DFT results

Formula, System, Functional, Remark, Result
chlorine-passivated silicon (111) surface, "reaction SiH2(g) + Cl* → SiH2Cl* (insertion in a surface bond) at a surface Si atom, slab model with a 1.15 nm² lateral cell", HSE06-D3(BJ)//r2SCAN+rVV10, not checked against measurements; a structure isn't fully relaxed; other bonds change too, E_ads before reaction (negative = bound) -0.85 eV
"thermal ALD of Mo3Si on Si-terminated Mo3Si(110) using Mo(CO)6, SiHCl3 and H2 in sequence", "doses: 10 Pa for 2 s then 100 Pa for 10 s then 100 Pa for 10 s, with 5 s purges", a mean-field microkinetic model on rev-vdW-DF2 (worse than guessing on published processes), "this model missed its lab check; growth from the precursor alone may be false; the model has no sink for the precursor's carbon, so any that stays limits growth; no growth of Mo3Si; that may be false, as this functional puts deposition too far uphill", net Mo deposition per ALD cycle at 400 °C 0.015 atoms/nm²; net Si deposition per ALD cycle at 400 °C 0.027 atoms/nm²
isolated neutral Ti–I diatomic system, lowest-energy electronic solution found, scalar-relativistic r2SCAN, -, energy of the highest occupied orbital at an internuclear distance of 0.6 Å -3.77 eV; energy of the highest occupied orbital at an internuclear distance of 0.7 Å -2.44 eV; energy of the highest occupied orbital at an internuclear distance of 0.8 Å -3.17 eV; energy of the highest occupied orbital at an internuclear distance of 0.9 Å -3.71 eV; energy of the highest occupied orbital at an internuclear distance of 1 Å -4.14 eV; energy of the highest occupied orbital at an internuclear distance of 1.1 Å -4.72 eV
"slab model of the tetragonal ZrO2 (001) surface (P42/nmc, free-standing, 6 cation layers)", "Miller indices referred to a 3.6 × 3.6 × 5.2 Å cell, 2 H2O adsorbed per 26 Å² surface cell on each side", r2SCAN+rVV10, "not checked against measurements; the film left that phase as it relaxed, and what it became depends on the search", "ECN of cation layer 1 from each surface, averaged over the two sides 6.5; ECN of cation layer 2 from each surface, averaged over the two sides 6.6; ECN of cation layer 3 from each surface, averaged over the two sides 6.6"
gaseous IrMeF3, name: trifluoro(methyl)iridium, PBE0-D3(BJ)//ωB97X-D3(BJ), not checked against measurements; a ground state's spin is unsure, first vertical ionization energy 10.84 eV; IE_ad 9.59 eV; electron affinity (vertical) 3.10 eV; EA_ad 3.61 eV
"Al0.75Sc0.25N (wurtzite), La content 16.7% of cation sites", "(0001) film, εxx = εyy = -2%, single SQS cell (Al28Sc12La8N48)", r2SCAN+rVV10, -, "mean Z* of Al normal to the c axis 2.65 e; Z*33(Al), mean, with axis 3 along c 2.75 e; mean Z* of La normal to the c axis 3.90 e; Z*33(La), mean, with axis 3 along c 3.96 e; mean Z* of Sc normal to the c axis 3.14 e; Z*33(Sc), mean, with axis 3 along c 3.27 e"
an adatom of O on free-standing monolayer SnSe (puckered), -, rev-vdW-DF2, the same atoms are lower as another defect; an unsure charge correction; its spin or shape changed in this method; such values missed their lab check, E(0/2−) - E_VBM 0.58 eV; E_CBM - E(0/2−) 0.44 eV; (0/-2) transition level referenced to vacuum -3.96 eV
gaseous GaMe2(iPr-amd), "iPr-amd: N,N'-diisopropylacetamidinato", PBE0-D3(BJ), -, total dipole moment 2.87 D; E(HOMO) -5.93 eV; theoretical HOMO–LUMO gap 5.59 eV; E_ZPE 829.5 kJ/mol; S° at T = 298 K 591 J/(mol K); harmonic wavenumber of the strongest infrared band 1590 cm^-1
V_Ga + H near the interface of an amorphous SiO2 film on amorphous InGaZnO4, "2.6 Å deep in a-InGaZnO4, measured from interface 1", HSE, one site in one model, "net spin polarization N↑ − N↓ in charge state -2 0.00 Bohr magnetons; minimum bond length at the H atom (H–O bond), charge state -2 1.022 Å; atomic charge of H in the intrinsic atomic orbital basis, charge state -2 0.36 e"
"amorphous mixed oxide of indium, gallium and zinc in the atomic proportions 4:2:3", "In atom (with a share of the trapped electrons; neighbours O at 2.05, 2.16, 2.20, 2.31 and 2.42 Å; nearest metal Zn at 2.98 Å; 2.14 Å from the defect) at an O vacancy holding one H (charge -1; as H on metal; the missing O was bonded to 1 In, 1 Ga and 2 Zn; nearest metals In at 1.4 Å, In at 2.1 Å, In at 2.1 Å, Zn at 3.0 Å and Ga at 3.4 Å)", r²SCAN, "a learned potential made the glass; metals trap two of the electrons, and in HSE06 such forms are almost never as stable as charge +1", change in s-orbital occupation in the atomic sphere relative to the same atom in the defect-free structure 0.06
decomposition of surface-bound Rh(CH3C(O)CHC(CH2)O) to adsorbed Rh and adsorbed CH3C(O)CHC(CH2)O on rhodium (211), -, harmonic transition-state theory on RPBE//rev-vdW-DF2, "the barrier may be far too high, as the path may not begin at the reactant's lowest pose", log10 of the forward rate coefficient in s⁻¹ at 200 °C 2.6; log10 of the forward rate coefficient in s⁻¹ at 300 °C 4.5; log10 of the forward rate coefficient in s⁻¹ at 400 °C 5.8; base-10 logarithm of the per-site reverse rate constant in s⁻¹ at 300 °C and unit coverages 6.7
interfacial Mn at coincident Cu(111)/3C-SiC(-1-1-1) (C-terminated), "on the highest-compression Cu site, 1 solute per 0.72 nm², 13:9 surface-cell ratio, 13.9° in-plane rotation, SiC under -1.4% and -1.4% strain", r²SCAN, "not checked against measurements; an idealized interface, with no sites tried inside the SiC", E_seg vs. substitutional solute in bulk Cu (E_seg < 0: segregation favored) -0.21 eV
third transition state in the aqueous cleavage of the Si-O bond of Si(OH)3-OAs(OH)2 (a cluster model of arsenic-doped oxide) by HF with H3O⁺, "3 further explicit waters, etchant at 1 mol/L, its parts already together, associative path; at this point: H transfer", ωB97M-V/SMD//B3LYP-D4, -, Wiberg bond order (WBO) of the silicon–oxygen bond to the leaving group 0.49; net atomic charge of the silicon centre from intrinsic atomic orbitals 1.91 e; IAO charge on the leaving O -0.85 e
gaseous RuO2, -, r2SCAN-D4//PBE0-D3(BJ), -, energy of the triplet relative to the singlet 14.4 kJ/mol
HF(ads) on clean Ni(100), associative (non-dissociative) adsorption at 1.04 nm⁻², RPBE, the same calculation in r2SCAN+rVV10 missed its lab check, "adsorption energy, defined as E(adsorbate/surface) − E(surface) − E(free adsorbate) -0.08 eV"
wurtzite AlN with Sr on 4.17% of the cation sites and Sn on 4.17% of the cation sites, "stress-free, one quasi-random Al44Sr2Sn2N48 cell", GGA-PBEsol, -, "low-frequency dielectric constant for E ⊥ c, clamped cell 8.85; static dielectric constant parallel to c at constant strain, ε∥^S 11.13"